{"formula": "Sn5Ge2Si5", "sg": "P1, triclinic", "case": "Va(Ge)^{×} defect (next to 2 Si and 2 Sn), 24-atom host supercell, chemical potentials taken from the elemental phases", "xc": "AM05", "remark": "doubtful: it includes the strain energy of another functional's geometry", "formation energy E_f [eV]": 1.73}
{"formula": "alpha-FeSi2", "xc": "BEEF-vdW", "density of states within about 0.4 eV of the Fermi energy [states/eV per atom]": 0.427}
{"formula": "(010)-oriented RuIr2Co surface", "sg": "Cm, monoclinic", "case": "4.0 Å thick film", "xc": "GGA-PBEsol", "remark": "doubtful", "magnetization M [Bohr magnetons per atom]": 0.63}
{"formula": "Nb5Se4", "sg": "I4/m", "case": "(110) surface, 7.0 Å film", "xc": "BLYP", "remark": "doubtful: the average over energy may be far from the value at the Fermi level itself, and can even change the other way", "density of states within about 0.2 eV of the Fermi energy [states/eV per atom]": 0.772}
{"formula": "RhCu2Al3", "sg": "P-3m1", "xc": "SCAN+rVV10", "density of states within about 0.4 eV of the Fermi energy [states/eV per atom]": 0.243}
{"formula": "InGa3P2Sb2", "sg": "P-4m2", "case": "neutral In-on-Ga antisite (next to 4 Sb), 32-atom cell, from the pure elements", "xc": "r²SCAN+SOC", "formation energy E_f [eV]": 0.32}
{"formula": "ZnV2O6", "sg": "C2, monoclinic", "case": "Mg(V) defect, 1 in every 8 substituted", "xc": "GGA-PBEsol", "total magnetic moment per cell [μB]": 3, "highest spin magnetic moment among all atomic sites [μB]": 0.955}
{"formula": "SrNi4SbAs2", "sg": "P4/mmm", "case": "neutral Sr interstitial, 32-atom cell", "xc": "HSE", "density of states within about 0.4 eV of the Fermi energy [states/eV per atom]": 0.552}
{"formula": "(10-10)-oriented Zr2V3Ir surface", "sg": "P63/mmc, hexagonal", "case": "8.9 Å thick film", "xc": "HSE", "remark": "doubtful: it includes the strain energy of another functional's geometry", "surface energy per unit area [J m⁻²]": 2.47}
{"formula": "Hf2Zr6SiCN4", "sg": "C2, monoclinic", "xc": "LDA", "remark": "doubtful: it includes the strain energy of another functional's geometry", "mixing energy relative to HfZr3CN2 and HfZr3SiN2 in the Imm2 structure [meV per atom]": -3.836}
{"formula": "CoNi2Cu2", "sg": "I4mm, tetragonal", "xc": "r²SCAN", "volume per atom [A^3/atom]": 10.9}
{"formula": "(110)-oriented BSi2As surface", "sg": "I-42d, tetragonal", "case": "3.6 Å thick film", "xc": "LAK", "remark": "doubtful: it includes the strain energy of another functional's geometry", "surface energy per unit area [J m⁻²]": 1.24}